Simulation summary

Q: What does r²SCAN give for tetragonal FeCuSe$_2$ in P$\bar{4}$2m (T/K = 300)?
A: The lattice thermal conductivity (k$_L$) is 3.1 W/mK, the lattice thermal conductivity without isotope scattering is 3.1 W/mK, the lattice thermal conductivity κ$_L$ for 100 nm grains is 1.7 W/mK, the phononic thermal diffusivity is 1.7 mm²/s, the isochoric heat capacity Cv is 1.88 MJ/(m³ K) and the anharmonic linewidth/frequency (heat-capacity-weighted, %) is 2.9.

Q: What does r²SCAN give for Cs3B6H12Se4Br in P63mc (remark: signs depend on the cell's orientation)?
A: The Pockels coefficient r$_{33}$ is 0.80 pm/V, the Pockels coefficient r$_{13}$ is -0.52 pm/V and the Pockels coefficient r$_{51}$ is -0.41 pm/V.